compound, symmetry, functional, remark, excess enthalpy over a mechanical mixture of Cmcm CsCuSe and Cmcm CsCuTe [meV/atom]
ordered CsCuTe0.5Se0.5, Pm, MS-B86bl, doubtful: it includes the strain energy of another functional's geometry, 3.552